DFT results

## orthorhombic Ba1 Bi2 Ca4 O2 (Pmm2)
SevenNet-0+D3(BJ) (machine-learned potential) results
remark: without LO-TO splitting
highest zone-center phonon frequency: 373 cm⁻¹

## CaMgPb2P4 (Ama2)
AM05 results
remark: doubtful: it includes the strain energy of another functional's geometry
energy relative to the I-4 order: 49.51 meV/atom

## α-Ti (P63/mmc), +4.5% shear strain between [0001] and [11-20]
DFT-LDA results
mean Fermi velocity: 2.477 10⁵ m/s

## orthorhombic Al1 Ga1 Se3 (Cmc21), +2.4% biaxial strain in the (010) plane
B1WC results
computed smallest direct gap: 2.258 eV

## rhombohedral Al1 B4 P5 (R3m)
PET-MAD-S 1.6 (machine-learned potential) results
remark: without LO-TO splitting
highest zone-center phonon frequency: 785 cm⁻¹

## monoclinic Au7 Ti5 (C2/m)
TM results
density of states within about 0.4 eV of the Fermi level: 0.841 states/eV per atom
spin polarisation near the Fermi level: 4.54 %
largest spin moment on one atom: 0.689 μB

## orthorhombic Ga1 Ge1 Sc1 (Cmcm)
HSE results
bulk modulus: 87 GPa

## SrPb5Te6 (C2/m)
HSE results
formation energy: -0.71 eV per atom

## orthorhombic K2 Pd1 Te2 (Cmc21)
r²SCAN results
remark: doubtful: two programs disagree under PBEsol
hole mass (harmonic mean over directions): 1.503 m_e

## monoclinic As1 S1 (C2/c), at 3 GPa
TASK results
remark: doubtful
mean electron effective mass: 0.68 electron masses

## tetragonal Nb2 Si2 Ti1 (P4/mbm), -2.25% biaxial strain in the (001) plane, other dimensions held
DFT-LDA results
density of states within about 0.2 eV of the Fermi level: 0.276 states/eV per atom

## tetragonal Co1 Pd5 Pt2 (I4/mmm)
r²SCAN results
volume: 14.7 Å³ per atom